An O atom (neighbours Zn at 1.96 Å (which has 4 O), In at 2.13 Å (6 O), In at 2.13 Å (6 O), In at 2.18 Å (6 O)) in a-InGaZnO (In:Ga:Zn = 3:1:1) (defect-free, quenched sample 6, 1 eV broadening, energy scale calibrated to ZnO's measured peak) was studied in r2SCAN with half a core hole (remark: not checked against measurements; a learned potential made the glass), where its O K-edge XAS peak cross-section (1st of 2 peaks) equals 0.96 Mb and its O K-edge absorption cross section at the 2nd of 2 peaks equals 1.14 Mb.
Within r2SCAN with a full core hole, an O atom (neighbours Ga at 1.91 Å (which has 4 O), Ga at 1.97 Å (5 O), In at 2.11 Å (5 O)) in amorphous ternary oxide containing indium and gallium in a mole ratio of 1 to 1 (defect-free, quenched sample 7, 1 eV broadening, energy scale calibrated to ZnO's measured peak) (remark: not checked against measurements; a learned potential made the glass) is found to have an O K-edge XAS peak cross-section (1st of 4 peaks) of 1.20 Mb, an O K-edge absorption cross section at the 2nd of 4 peaks of 0.73 Mb, an O K-edge absorption cross section at the 3rd of 4 peaks of 0.76 Mb and a cross section at the 4th of 4 maxima in the O K-edge XANES of 0.43 Mb.
An O atom (neighbours Ga at 1.85 Å (which has 4 O), Ga at 1.95 Å (5 O), Ga at 1.96 Å (4 O)) in a-InGaZnO (In:Ga:Zn = 2:3:1) (defect-free, quenched sample 3, 1 eV broadening, energy scale calibrated to ZnO's measured peak) was studied in r2SCAN with a full core hole (remark: not checked against measurements; a learned potential made the glass), where its O K-edge XAS peak cross-section (1st of 3 peaks) equals 1.10 Mb, its O K-edge absorption cross section at the 2nd of 3 peaks equals 0.89 Mb and its O K-edge absorption cross section at the 3rd of 3 peaks equals 0.68 Mb.
Within r2SCAN with a full core hole, an O atom (neighbours In at 2.04 Å (which has 5 O), In at 2.07 Å (6 O), In at 2.11 Å (5 O)) in amorphous ternary oxide containing indium and zinc in a mole ratio of 5 to 1 (defect-free, quenched sample 5, rearranged to a lower form, 1 eV broadening, energy scale calibrated to ZnO's measured peak) (remark: not checked against measurements; a learned potential made the glass) is found to have an O K-edge XAS peak cross-section (1st of 4 peaks) of 0.80 Mb, an O K-edge absorption cross section at the 2nd of 4 peaks of 0.62 Mb, an O K-edge absorption cross section at the 3rd of 4 peaks of 0.59 Mb and a cross section at the 4th of 4 maxima in the O K-edge XANES of 0.56 Mb.
Within LAK with a full core hole on r2SCAN geometries, an O atom (neighbours In at 2.02 Å (which has 5 O), In at 2.05 Å (5 O), Zn at 2.09 Å (5 O), Zn at 2.33 Å (5 O); 2.54 Å from the defect) at an O vacancy (charge +2; the missing O was bonded to 3 In and 1 Zn; nearest metals Zn at 1.8 Å, In at 2.5 Å, In at 2.7 Å, In at 2.7 Å and Zn at 3.0 Å) in amorphous ternary oxide containing indium and zinc in a mole ratio of 1 to 1 (1 eV broadening, energy scale calibrated to ZnO's measured peak) (remark: not checked against measurements; a learned potential made the glass; includes a lasting rearrangement of the glass) is found to have an O K-edge XAS peak cross-section (1st of 4 peaks) of 0.73 Mb, an O K-edge absorption cross section at the 2nd of 4 peaks of 0.83 Mb, an O K-edge absorption cross section at the 3rd of 4 peaks of 0.65 Mb and a cross section at the 4th of 4 maxima in the O K-edge XANES of 0.41 Mb.
Within LAK with a full core hole on r2SCAN geometries, the mean spectrum of 8 random O atoms in amorphous In-Ga-Zn oxide (In:Ga:Zn = 1:3:6) (defect-free, quenched sample 8, 1 eV broadening, energy scale calibrated to ZnO's measured peak) (remark: not checked against measurements; a learned potential made the glass) is found to have an O K-edge peak absorption cross section (single peak) of 1.00 Mb.
Within LAK with a full core hole on r2SCAN geometries, an O atom (neighbours Ga at 1.88 Å (which has 4 O), Ga at 1.89 Å (4 O), Zn at 1.92 Å (4 O)) in amorphous ternary oxide containing gallium and zinc in a mole ratio of 1 to 1 (defect-free, quenched sample 6, 1 eV broadening, energy scale calibrated to ZnO's measured peak) (remark: not checked against measurements; a learned potential made the glass) is found to have an O K-edge XAS peak cross-section (1st of 3 peaks) of 1.15 Mb, an O K-edge absorption cross section at the 2nd of 3 peaks of 0.97 Mb and an O K-edge absorption cross section at the 3rd of 3 peaks of 0.59 Mb.
An O atom (neighbours Ga at 1.87 Å (which has 5 O), Zn at 1.97 Å (4 O), In at 2.11 Å (6 O); 3.07 Å from the defect) at an O vacancy (charge 0; the missing O was bonded to 1 In, 1 Ga and 1 Zn; nearest metals In at 1.4 Å, Zn at 1.9 Å, Zn at 2.7 Å, Ga at 3.1 Å and In at 3.4 Å) in a-InGaZnO (In:Ga:Zn = 4:2:3) (1 eV broadening, energy scale calibrated to ZnO's measured peak) was studied in r2SCAN with a full core hole (remark: not checked against measurements; a learned potential made the glass), where its O K-edge XAS peak cross-section (1st of 3 peaks) equals 1.21 Mb, its O K-edge absorption cross section at the 2nd of 3 peaks equals 0.80 Mb and its O K-edge absorption cross section at the 3rd of 3 peaks equals 0.75 Mb.
Within r2SCAN with a full core hole, an O atom (neighbours Ga at 1.79 Å (which has 4 O), Ga at 1.87 Å (5 O), Ga at 1.99 Å (6 O)) in amorphous Ga2O3 (defect-free, quenched sample 6, 1 eV broadening, energy scale calibrated to ZnO's measured peak) (remark: not checked against measurements; a learned potential made the glass) is found to have an O K-edge XAS peak cross-section (1st of 2 peaks) of 1.23 Mb and an O K-edge absorption cross section at the 2nd of 2 peaks of 0.91 Mb.
Within LAK with a full core hole on r2SCAN geometries, an O atom (of a hydroxyl; neighbours Zn at 1.92 Å (which has 4 O), Zn at 2.03 Å (5 O), Zn at 2.15 Å (4 O); H at 0.973 Å; 0.97 Å from the defect) at interstitial H (charge +1; as a hydroxyl; nearest metals Zn at 2.4 Å, Zn at 2.5 Å, Zn at 2.7 Å, Zn at 2.8 Å and Ga at 3.1 Å) in a-InGaZnO (In:Ga:Zn = 3:1:2) (1 eV broadening, energy scale calibrated to ZnO's measured peak) (remark: not checked against measurements; a learned potential made the glass) is found to have an O K-edge XAS peak cross-section (1st of 2 peaks) of 1.73 Mb and an O K-edge absorption cross section at the 2nd of 2 peaks of 0.60 Mb.
An O atom (neighbours Ga at 2.00 Å (which has 5 O), Zn at 2.10 Å (4 O), In at 2.14 Å (5 O), In at 2.43 Å (6 O); 1.91 Å from the defect) at an O vacancy (charge +2; the missing O was bonded to 2 In and 2 Ga; nearest metals Ga at 2.0 Å, Ga at 2.3 Å, In at 2.5 Å, In at 2.5 Å and Ga at 3.0 Å) in amorphous InGaZnO4 (cooled at 3 K/ps) (1 eV broadening, energy scale calibrated to ZnO's measured peak) was studied in r2SCAN with half a core hole (remark: not checked against measurements; a learned potential made the glass), where its O K-edge XAS peak cross-section (1st of 3 peaks) equals 1.41 Mb, its O K-edge absorption cross section at the 2nd of 3 peaks equals 0.74 Mb and its O K-edge absorption cross section at the 3rd of 3 peaks equals 0.51 Mb.
Within LAK with a full core hole on r2SCAN geometries, an O atom (neighbours Zn at 1.93 Å (which has 4 O), Zn at 1.96 Å (4 O), Zn at 1.99 Å (5 O), Zn at 2.10 Å (5 O)) in amorphous ternary oxide containing gallium and zinc in a mole ratio of 1 to 5 (defect-free, quenched sample 3, 1 eV broadening, energy scale calibrated to ZnO's measured peak) (remark: not checked against measurements; a learned potential made the glass) is found to have an O K-edge XAS peak cross-section (1st of 4 peaks) of 0.98 Mb, an O K-edge absorption cross section at the 2nd of 4 peaks of 0.85 Mb, an O K-edge absorption cross section at the 3rd of 4 peaks of 0.66 Mb and a cross section at the 4th of 4 maxima in the O K-edge XANES of 0.46 Mb.
An O atom (neighbours Ga at 1.82 Å (which has 4 O), Ga at 1.85 Å (4 O), Ga at 1.97 Å (6 O)) in a-InGaZnO (In:Ga:Zn = 1:4:1) (defect-free, quenched sample 8, 1 eV broadening, energy scale calibrated to ZnO's measured peak) was studied in r2SCAN with a full core hole (remark: not checked against measurements; a learned potential made the glass), where its O K-edge XAS peak cross-section (1st of 3 peaks) equals 1.26 Mb, its O K-edge absorption cross section at the 2nd of 3 peaks equals 0.97 Mb and its O K-edge absorption cross section at the 3rd of 3 peaks equals 0.83 Mb.
An O atom (neighbours Ga at 1.89 Å (which has 5 O), Ga at 1.96 Å (6 O), Ga at 1.98 Å (5 O), Ga at 2.04 Å (5 O)) in amorphous ternary oxide containing gallium and zinc in a mole ratio of 5 to 1 (defect-free, quenched sample 8, 1 eV broadening, energy scale calibrated to ZnO's measured peak) was studied in r2SCAN with half a core hole (remark: not checked against measurements; a learned potential made the glass), where its O K-edge XAS peak cross-section (1st of 3 peaks) equals 1.57 Mb, its O K-edge absorption cross section at the 2nd of 3 peaks equals 1.03 Mb and its O K-edge absorption cross section at the 3rd of 3 peaks equals 0.86 Mb.
An O atom (neighbours Ga at 1.91 Å (which has 5 O), Ga at 2.00 Å (5 O), In at 2.10 Å (5 O)) in amorphous ternary oxide containing indium and gallium in a mole ratio of 1 to 2 (defect-free, quenched sample 3, 1 eV broadening, energy scale calibrated to ZnO's measured peak) was studied in r2SCAN with half a core hole (remark: not checked against measurements; a learned potential made the glass), where its O K-edge XAS peak cross-section (1st of 5 peaks) equals 0.80 Mb, its O K-edge absorption cross section at the 2nd of 5 peaks equals 0.94 Mb, its O K-edge absorption cross section at the 3rd of 5 peaks equals 0.94 Mb, its cross section at the 4th of 5 maxima in the O K-edge XANES equals 0.87 Mb and its cross section at the 5th of 5 maxima in the O K-edge XANES equals 0.59 Mb.
Within r2SCAN with half a core hole, an O atom (neighbours In at 2.06 Å (which has 5 O), In at 2.11 Å (5 O), In at 2.15 Å (5 O)) in a-InGaZnO (In:Ga:Zn = 10:1:1) (defect-free, quenched sample 5, 1 eV broadening, energy scale calibrated to ZnO's measured peak) (remark: not checked against measurements; a learned potential made the glass) is found to have an O K-edge XAS peak cross-section (1st of 2 peaks) of 0.99 Mb and an O K-edge absorption cross section at the 2nd of 2 peaks of 0.93 Mb.
An O atom (neighbours In at 2.08 Å (which has 5 O), In at 2.12 Å (6 O), In at 2.15 Å (6 O), In at 2.18 Å (6 O)) in a-InGaZnO (In:Ga:Zn = 3:2:1) (defect-free, quenched sample 8, 1 eV broadening, energy scale calibrated to ZnO's measured peak) was studied in r2SCAN with half a core hole (remark: not checked against measurements; a learned potential made the glass), where its O K-edge XAS peak cross-section (1st of 2 peaks) equals 0.93 Mb and its O K-edge absorption cross section at the 2nd of 2 peaks equals 1.01 Mb.
An O atom (neighbours Zn at 1.92 Å (which has 4 O), Zn at 1.98 Å (4 O), Zn at 2.01 Å (4 O), In at 2.25 Å (5 O)) in amorphous In-Zn oxide (In:Zn = 1:5) (defect-free, quenched sample 1, 1 eV broadening, energy scale calibrated to ZnO's measured peak) was studied in LAK with a full core hole on r2SCAN geometries (remark: not checked against measurements; a learned potential made the glass), where its O K-edge XAS peak cross-section (1st of 2 peaks) equals 0.83 Mb and its O K-edge absorption cross section at the 2nd of 2 peaks equals 0.84 Mb.
Within r2SCAN with a full core hole, an O atom (neighbours Zn at 1.95 Å (which has 4 O), Zn at 1.96 Å (4 O), In at 2.09 Å (5 O), Zn at 2.14 Å (4 O)) in amorphous In-Zn oxide (In:Zn = 1:2) (defect-free, quenched sample 7, 1 eV broadening, energy scale calibrated to ZnO's measured peak) (remark: not checked against measurements; a learned potential made the glass) is found to have an O K-edge XAS peak cross-section (1st of 3 peaks) of 0.90 Mb, an O K-edge absorption cross section at the 2nd of 3 peaks of 0.90 Mb and an O K-edge absorption cross section at the 3rd of 3 peaks of 0.90 Mb.
Within r2SCAN with half a core hole, an O atom (neighbours In at 2.00 Å (which has 6 O), In at 2.10 Å (6 O), In at 2.10 Å (5 O); 3.4 Å from the defect) at an O vacancy (charge 0; the missing O was bonded to 2 In and 2 Zn; nearest metals Zn at 1.6 Å, In at 1.7 Å, In at 2.4 Å, Zn at 2.4 Å and Zn at 3.7 Å) in a-InGaZnO (In:Ga:Zn = 2:1:3) (1 eV broadening, energy scale calibrated to ZnO's measured peak) (remark: not checked against measurements; a learned potential made the glass) is found to have an O K-edge XAS peak cross-section (1st of 3 peaks) of 1.01 Mb, an O K-edge absorption cross section at the 2nd of 3 peaks of 0.93 Mb and an O K-edge absorption cross section at the 3rd of 3 peaks of 0.46 Mb.
An O atom (of a hydroxyl; neighbours In at 2.10 Å (which has 6 O), In at 2.27 Å (6 O), In at 2.48 Å (7 O); H at 0.973 Å; 0.97 Å from the defect) at interstitial H (charge +1; as a hydroxyl; nearest metals In at 2.4 Å, In at 2.4 Å, In at 2.5 Å, In at 2.7 Å and In at 3.5 Å) in am-In$_2$O$_3$ (1 eV broadening, energy scale calibrated to ZnO's measured peak) was studied in r2SCAN with a full core hole (remark: not checked against measurements; a learned potential made the glass; the structure isn't a minimum in HSE06), where its O K-edge XAS peak cross-section (1st of 2 peaks) equals 1.52 Mb and its O K-edge absorption cross section at the 2nd of 2 peaks equals 0.91 Mb.
An O atom (neighbours Ga at 1.88 Å (which has 5 O), Zn at 2.08 Å (4 O), Zn at 2.10 Å (5 O), In at 2.15 Å (5 O)) in amorphous In-Ga-Zn oxide (In:Ga:Zn = 2:1:1) (defect-free, quenched sample 7, 1 eV broadening, energy scale calibrated to ZnO's measured peak) was studied in r2SCAN with a full core hole (remark: not checked against measurements; a learned potential made the glass), where its O K-edge XAS peak cross-section (1st of 3 peaks) equals 1.02 Mb, its O K-edge absorption cross section at the 2nd of 3 peaks equals 0.81 Mb and its O K-edge absorption cross section at the 3rd of 3 peaks equals 0.57 Mb.
An O atom (neighbours Ga at 1.84 Å (which has 4 O), Zn at 1.91 Å (4 O), In at 2.15 Å (5 O)) in a-InGaZnO (In:Ga:Zn = 1:2:1) (defect-free, quenched sample 6, 1 eV broadening, energy scale calibrated to ZnO's measured peak) was studied in LAK with a full core hole on r2SCAN geometries (remark: not checked against measurements; a learned potential made the glass), where its O K-edge XAS peak cross-section (1st of 4 peaks) equals 0.97 Mb, its O K-edge absorption cross section at the 2nd of 4 peaks equals 0.92 Mb, its O K-edge absorption cross section at the 3rd of 4 peaks equals 0.43 Mb and its cross section at the 4th of 4 maxima in the O K-edge XANES equals 0.37 Mb.
Within r2SCAN with a full core hole, an O atom (neighbours Ga at 1.85 Å (which has 4 O), Ga at 1.86 Å (4 O), In at 2.21 Å (4 O)) in amorphous ternary oxide containing indium and gallium in a mole ratio of 2 to 1 (defect-free, quenched sample 1, 1 eV broadening, energy scale calibrated to ZnO's measured peak) (remark: not checked against measurements; a learned potential made the glass) is found to have an O K-edge XAS peak cross-section (1st of 3 peaks) of 1.23 Mb, an O K-edge absorption cross section at the 2nd of 3 peaks of 0.86 Mb and an O K-edge absorption cross section at the 3rd of 3 peaks of 0.38 Mb.
An O atom (neighbours Ga at 1.95 Å (which has 4 O), Ga at 1.95 Å (4 O), Ga at 1.97 Å (3 O), Zn at 2.20 Å (4 O); 2.59 Å from the defect) at an O vacancy (charge 0; the missing O was bonded to 2 Ga and 2 Zn; nearest metals Ga at 1.6 Å, Ga at 1.7 Å, Zn at 2.6 Å, Zn at 2.8 Å and Zn at 3.3 Å) in amorphous ternary oxide containing gallium and zinc in a mole ratio of 1 to 2 (1 eV broadening, energy scale calibrated to ZnO's measured peak) was studied in r2SCAN with a full core hole (remark: not checked against measurements; a learned potential made the glass; includes a lasting rearrangement of the glass), where its O K-edge peak absorption cross section (single peak) equals 1.53 Mb.
Within r2SCAN with half a core hole, an O atom (neighbours Ga at 1.91 Å (which has 4 O), Ga at 2.07 Å (5 O), In at 2.23 Å (5 O), In at 2.24 Å (7 O)) in amorphous ternary oxide containing indium and gallium in a mole ratio of 3 to 1 (defect-free, quenched sample 5, 1 eV broadening, energy scale calibrated to ZnO's measured peak) (remark: not checked against measurements; a learned potential made the glass) is found to have an O K-edge XAS peak cross-section (1st of 2 peaks) of 1.30 Mb and an O K-edge absorption cross section at the 2nd of 2 peaks of 0.83 Mb.
The mean spectrum of 8 random O atoms in a-InGaZnO (In:Ga:Zn = 1:1:2) (defect-free, quenched sample 7, 1 eV broadening, energy scale calibrated to ZnO's measured peak) was studied in r2SCAN with a full core hole (remark: not checked against measurements; a learned potential made the glass), where its O K-edge XAS peak cross-section (1st of 2 peaks) equals 1.01 Mb and its O K-edge absorption cross section at the 2nd of 2 peaks equals 0.83 Mb.
An O atom (neighbours Ga at 1.83 Å (which has 4 O), Zn at 1.95 Å (4 O), In at 2.08 Å (6 O); 1.52 Å from the defect) at an O vacancy (charge +2; the missing O was bonded to 2 In and 1 Ga; nearest metals Ga at 2.2 Å, In at 2.3 Å, In at 2.4 Å, Zn at 3.0 Å and In at 3.0 Å) in a-InGaZnO (In:Ga:Zn = 4:1:1) (1 eV broadening, energy scale calibrated to ZnO's measured peak) was studied in LAK with a full core hole on r2SCAN geometries (remark: not checked against measurements; a learned potential made the glass; includes a lasting rearrangement of the glass), where its O K-edge XAS peak cross-section (1st of 4 peaks) equals 1.07 Mb, its O K-edge absorption cross section at the 2nd of 4 peaks equals 0.98 Mb, its O K-edge absorption cross section at the 3rd of 4 peaks equals 0.44 Mb and its cross section at the 4th of 4 maxima in the O K-edge XANES equals 0.49 Mb.
Within r2SCAN with a full core hole, an O atom (neighbours In at 2.07 Å (which has 4 O), In at 2.15 Å (6 O), In at 2.24 Å (6 O), In at 2.30 Å (6 O)) in amorphous ternary oxide containing indium and zinc in a mole ratio of 2 to 1 (defect-free, quenched sample 3, 1 eV broadening, energy scale calibrated to ZnO's measured peak) (remark: not checked against measurements; a learned potential made the glass) is found to have an O K-edge XAS peak cross-section (1st of 3 peaks) of 1.31 Mb, an O K-edge absorption cross section at the 2nd of 3 peaks of 0.67 Mb and an O K-edge absorption cross section at the 3rd of 3 peaks of 0.55 Mb.
Within r2SCAN with a full core hole, an O atom (neighbours Ga at 1.86 Å (which has 4 O), Zn at 2.03 Å (4 O), Zn at 2.11 Å (4 O), In at 2.27 Å (6 O)) in a-InGaZnO (In:Ga:Zn = 1:3:2) (defect-free, quenched sample 8, 1 eV broadening, energy scale calibrated to ZnO's measured peak) (remark: not checked against measurements; a learned potential made the glass) is found to have an O K-edge XAS peak cross-section (1st of 2 peaks) of 1.57 Mb and an O K-edge absorption cross section at the 2nd of 2 peaks of 0.39 Mb.
An O atom (neighbours Ga at 1.88 Å (which has 4 O), Zn at 1.92 Å (3 O), In at 2.06 Å (4 O); 2.83 Å from the defect) at an O vacancy (charge +2; the missing O was bonded to 2 In and 1 Zn; nearest metals In at 2.2 Å, In at 2.3 Å, Zn at 2.5 Å, Zn at 2.9 Å and Ga at 3.5 Å) in a-InGaZnO (In:Ga:Zn = 2:1:2) (1 eV broadening, energy scale calibrated to ZnO's measured peak) was studied in r2SCAN with a full core hole (remark: not checked against measurements; a learned potential made the glass), where its O K-edge XAS peak cross-section (1st of 2 peaks) equals 1.02 Mb and its O K-edge absorption cross section at the 2nd of 2 peaks equals 0.39 Mb.
Within r2SCAN with a full core hole, an O atom (of a hydroxyl; neighbours Ga at 1.83 Å (which has 4 O), Ga at 2.07 Å (5 O); H at 0.983 Å; 0.98 Å from the defect) at interstitial H (charge +1; as a hydroxyl; nearest metals Ga at 2.3 Å, Ga at 2.6 Å, Ga at 2.6 Å, Ga at 2.7 Å and Ga at 2.9 Å) in amorphous ternary oxide containing indium and gallium in a mole ratio of 1 to 5 (1 eV broadening, energy scale calibrated to ZnO's measured peak) (remark: not checked against measurements; a learned potential made the glass) is found to have an O K-edge XAS peak cross-section (1st of 3 peaks) of 0.89 Mb, an O K-edge absorption cross section at the 2nd of 3 peaks of 1.31 Mb and an O K-edge absorption cross section at the 3rd of 3 peaks of 0.38 Mb.